DFT results

Compound  Symmetry  Case  Method  Remark  Substitution energy [eV]
CdZnSn2O6  R3  Ta substituting for Sn (site 1 of 2), 1 in 8  PET-MAD-S 1.6 (machine-learned potential)  -  -4.25
Ti2ZrHf2N5  #12  substitutional Sn on the Ti site, 1/6 substitution  r²SCAN  -  6.33
Mg4P2Se  P4/mmm  Sb substituting for Se, 1 in 4  SevenNet-l3i5 (machine-learned potential)  -  2.19
GaAlB2N4  P3m1  C substituting for N (next to 1 B), 1 in 16  DFT-LDA  -  4.14
Hg2Cd3S3Se2  #160  substitutional I on the S site (next to 4 Cd), 1/12 substitution  GGA-PBE  -  0.59
ε-Ag3Sn  Pmmn  Pd substituting for Ag (site 1 of 2), 1 in 24  GGA-PBEsol  -  -0.71
AlInSb2  #115  substitutional Se on the Sb site, 1/16 substitution  r²SCAN  doubtful: it includes the strain energy of another functional's geometry  -0.14
Mg3Sc  Pm-3m  Cd substituting for Mg, 1 in 24  PET-OMAD-S (machine-learned potential)  -  -0.43
AlLi  #141  substitutional Mg on the Li site, biaxial ε_∥ = -0.75% on (001), doping level 1/16  rev-vdW-DF2  doubtful: it includes the strain energy of another functional's geometry  1.04
RuO2  P42/mnm  N substituting for O, 1 in 16  GGA-PBEsol  -  2.31
Pb2ZrTiO6  Pmm2  Tl substituting for Pb, 1 in 8  MACE-MPA-0 (machine-learned potential)  doubtful: it relaxed to a cell whose proportions differ from the given one's by over 8%  1.05
TaMo3S8  P-6m2  Re substituting for Mo (site 1 of 2), 1 in 9  r²SCAN+rVV10  doubtful: it includes the strain energy of another functional's geometry  1.70
CSi7  #115  substitutional P on the C site, 1/4 substitution  LAK  doubtful: it includes the strain energy of another functional's geometry  -1.92
PtHfS2Te2  #6  substitutional Cl on the S site (next to 1 Hf and 2 Pt), 1/8 substitution  PET-OMat-S (machine-learned potential)  doubtful: it includes the strain energy of another functional's geometry  -0.73
NiPtTi2Si2  #31  substitutional Pd on the Pt site, 1/4 substitution  r²SCAN+SOC  doubtful: it includes the strain energy of another functional's geometry  0.67
Ga2CuSiN4  #187  substitutional B on the Si site, 1/4 substitution  MACE-MPA-0 (machine-learned potential)  -  3.30